Simulation summary

LDA predicts that the Zr₃ScY₂N₆ (0 1 0) surface in C2/m, #12 (14.7 Å film) (remark: doubtful: it includes the strain energy of another functional's geometry) has a surface formation energy of 2.8 J/m².